DFT results

Calculations on tetragonal CuAlO<sub>2</sub> (space group P4/mmm) with PBE+D3(BJ) yield a density of 4.848 g/cm³, a mean distance to the nearest neighbour of 1.958 Å, a lattice constant a of 3.610 Å, a lattice constant c of 3.220 Å and a mean distance from the Al site to its 4 nearest neighbours of 1.805 Å. Experiment gives CuAlO2 (rhombohedral, R-3m) a density of 5.104 g/cm³ (X-ray).

Calculations on monoclinic Al<sub>3</sub>Ga<sub>3</sub>As<sub>4</sub>Bi<sub>2</sub> (space group Cm) with DFT (PBE) yield a density of 5.258 g/cm³, a mean distance to the nearest neighbour of 2.531 Å, a lattice constant a of 7.313 Å, a lattice constant b of 12.65 Å, a lattice constant c of 7.310 Å and a β of the conventional cell of 109.8 °.

With DFT (PBEsol), we obtain for cubic Sr<sub>2</sub>FeTeO<sub>6</sub> (space group Fm-3m) a density of 5.904 g/cm³, a mean distance to the nearest neighbour of 2.163 Å, a lattice constant a of 7.997 Å and a mean distance from the Te site to its 6 nearest neighbours of 2.003 Å.

With DFT (PBE), we obtain for Ga2YN3 (space group Immm) a density of 6.456 g/cm³, a mean distance to the nearest neighbour of 2.146 Å, a lattice constant a of 3.148 Å, a lattice constant b of 4.723 Å, a lattice constant c of 9.356 Å and a mean distance from the Ga site to its 6 nearest neighbours of 2.226 Å.